With DFT (r2SCAN), we obtain for a Cd-on-Sn substitution in rhombohedral SnZn3Y4 (space group R-3m) (14.3% Cd-doped) a mean density of states in a window of roughly ±0.4 eV centred on EF of 0.633 states/eV per atom.